Calculated properties

crystal; space group; system; theory; surface formation energy [J/m^2]
Ga4AlAs5; I-4; (100) surface, 9.0 Å film; MACE-MPA-0 (machine-learned potential); 0.9
Pt2Cu; P63/mmc; (0001) surface, 13.2 Å film; PET-OMat-S (machine-learned potential); 1.0